Calculated properties

1. Al(CH2CHCH2)I2 adsorbate on the Al/Ni-terminated NiAl(110) facet: rev-vdW-DF2 (remark: a bond is so stretched that an adsorbate may be little more than its pieces; some starts fell apart, so it may be short-lived) Al-I bond length within the adsorbate 2.65 Å
2. H2O adsorbed on Mo/Si-terminated tetragonal MoSi2(110): optB88-vdW//rev-vdW-DF2 (remark: the same calculation in rev-vdW-DF2 missed its lab check) adsorption energy (negative if bound) -0.72 eV